At the HSE level, P on the O site (site 2 of 3) in Pb3Hf2SnO9 (lead hafnium tin oxide) (space group P3m1) (1 in 18) shows a theoretical E_gap (HOMO-LUMO) of 0.000 eV.
At the WC level, Se on the N site (site 1 of 2) in α-strontium carbodiimide (1 in 16) shows a theoretical E_gap (HOMO-LUMO) of 0.881 eV.
According to r2SCAN+rVV10, Sr2RuFeO6 (strontium ruthenium iron oxide) (space group C2/m) has a theoretical E_gap (HOMO-LUMO) of 0.186 eV.
At the DFT-LDA level, a neutral Se vacancy defect (site 3 of 3) in Zn3HgSe3Te (space group P3m1) (32-atom cell) shows a theoretical E_gap (HOMO-LUMO) of 0.000 eV.
At the HISS level, a neutral Cr vacancy defect (site 2 of 2) in CaCr2HfO6 (calcium chromium hafnium oxide) (space group R3) (40-atom cell) shows a theoretical E_gap (HOMO-LUMO) of 3.646 eV, a cell spin magnetic moment of 0.000 μB and a max. atomic spin moment m_s of 2.581 μB.
According to r²SCAN, SnSi10C (space group Pm) has a theoretical E_gap (HOMO-LUMO) of 0.000 eV.
At the GW (G₀W₀@HSE06) level, Ge on the N site (6-fold site) in wurtsalt ZrZnN2 (space group P3m1) (1 in 18) shows a theoretical E_gap (HOMO-LUMO) of 0.946 eV.
At the r²SCAN level, Sb on the Mg site (site 3 of 3) in Mg4STe3 (space group Pmn2_1) (1 in 16) shows a theoretical E_gap (HOMO-LUMO) of 0.910 eV.